Simulation summary

1. copper tungsten oxide CuW$_2$O$_6$ (space group R32): DFT-r2SCAN net moment 0.00 μB/atom
2. Ca3Sc4O8 (space group Cmcm): DFT-r2SCAN net moment 0.00 μB/atom